Simulation summary

We ran rev-vdW-DF2//r2SCAN+rVV10 on a neutral N atom on Sb's site in clean AlSb(110) (1.61 nm² cell) (remark: r2SCAN+rVV10 missed its lab check) and found that its segregation energy from the sixth atomic layer to the top atomic layer, negative if favourable is -0.74 eV, its segregation energy from the 6th to the 2nd atomic layer, negative if favorable is -0.56 eV, its E_seg (layer 6 → layer 3), negative if favorable is 0.04 eV and its ΔE_seg (L6 → L4), <0 favourable is -0.09 eV.
When a neutral Sn atom on In's site in clean InN(10-10) (1.61 nm² cell) is calculated with HSE06-D3(BJ)//r2SCAN+rVV10 (remark: r2SCAN+rVV10 missed its lab check; its electronic state is in doubt), the segregation energy from the sixth atomic layer to the top atomic layer, negative if favourable is 0.04 eV, the segregation energy from the 6th to the 2nd atomic layer, negative if favorable is -0.46 eV, the E_seg (layer 6 → layer 3), negative if favorable is 0.12 eV and the ΔE_seg (L6 → L4), <0 favourable is -0.12 eV.